First-principles data

C₂H₇N₃S in P2₁/c | r²SCAN+rVV10 shifted to the HSE06 gap | refractive index at 64° from [001] at a wavelength of 589 nm 1.65 | nb(589 nm) 1.86 | index of refraction at 589 nm along a principal axis tilted 26° from a 1.91
SrSn₂Se₄ in Pnma | r²SCAN+rVV10 shifted to the HSE06 gap | refractive index along the a axis at 589 nm 2.99 | nb(589 nm) 2.91 | refractive index nc at 589 nm 3.32